{"formula": "ordered Hf0.25Zr0.75O2", "sg": "P1", "case": "zirconium self-interstitial", "xc": "DD-RSH-CAM", "remark": "further charges may be stable", "(4+/2+) defect level above the top of the valence band [eV]": 4.27, "(4+/2+) defect level below the bottom of the conduction band [eV]": 2.28, "(2+/+) defect level above the top of the valence band [eV]": 4.53, "(2+/+) defect level below the bottom of the conduction band [eV]": 2.02, "(+/0) defect level above the top of the valence band [eV]": 4.80, "(+/0) defect level below the bottom of the conduction band [eV]": 1.74}
{"formula": "Ga2SbSe4", "sg": "P4/nnc", "case": "hydrogen interstitial", "xc": "r2SCAN+rVV10 with HSE06 band edges", "0–0 transition energy for electron capture starting from charge state +1 [eV]": 1.41, "reorganization energy for electron capture by the q = +1 defect [eV]": 1.21}
{"formula": "Cs2KFeF6(100)", "sg": "Fm-3m", "case": "top layer F, then 2 Cs, from the bulk band edges", "xc": "HSE06 hybrid DFT", "electron affinity (EA) [eV]": 2.0}
{"formula": "Ba2TiS4", "sg": "Pnma", "case": "Nb on Ti's site, in the growth that favours it most", "xc": "r2SCAN+rVV10 with HSE06 band edges", "remark": "further charges may be stable", "charge-state +1 formation energy (EF at the VB maximum) [eV]": -1.25, "charge-state 0 formation energy (EF at the VB maximum) [eV]": 0.98, "charge-state -1 formation energy (EF at the VB maximum) [eV]": 3.97}